| Compound | Space group | Case | Theory | Remark | Formation energy with the Fermi level at midgap [eV] |
|---|---|---|---|---|---|
| Zn₂HgS₃ | Fdd2 | zinc vacancy, 8a (0, 0, 0.5), allowed μi giving the lowest defect ΔHf | r2SCAN with HSE06 band edges | further charges may be stable | 1.45 |